First-principles data

TiN3Cl3 (P-1) by HSE06+D3(BJ) → computed widest band gap in the vicinity of the Fermi level 3.566 eV, computed occupied-unoccupied gap 3.566 eV
Y-Sc-Ir compound YScIr (No. 62), (010) surface, 12.7-Å-thick slab by GGA-PBEsol → density of states within about 0.2 eV of the Fermi energy 1.017 states/eV per atom
Mo-Pd-Au compound MoPd2Au2 (No. 164), (10-10) surface, 4.8-Å-thick slab by BLYP → density of states within about 0.2 eV of the Fermi energy 0.550 states/eV per atom
potassium scandium chloride (K3ScCl6) (No. 148), lead replacing scandium, 1 in every 4 substituted by HSE06 → a 7.784 Å, c-axis lattice parameter 18.27 Å, mean dopant–neighbour distance over the 6 closest atoms 2.690 Å, per-atom volume change ΔV/V_0 2.483 %